Calculated properties

compound  symmetry  method  DOS(EF) [per eV per atom]
Ca3PdN  #221  r2SCAN  0.47
Pd7GaAs2  #139  r2SCAN  0.29
Ba5Ga5Bi  #187  r2SCAN  0.23
La8RuPd2C  P2/m  r2SCAN  0.90